Calculated properties

Within DFT (r2SCAN), Ar at the coincidence interface of Mo(001) with TiN(001) (most stable site, one solute atom per 0.79 nm², matched at 8:9 surface cells, rotated by 45°, TiN strained by -0.7% and -0.7%) (remark: an idealized interface, with no sites tried inside the TiN) is found to have a nearest Ti neighbour distance from the Ar solute of 2.41 Å, a nearest Mo neighbour distance from the Ar solute of 2.91 Å, a nearest N neighbour distance from the Ar solute of 2.91 Å, a Bader charge of the Ar solute of -0.18 e and a Voronoi cell volume of the Ar solute of 19.4 Å3.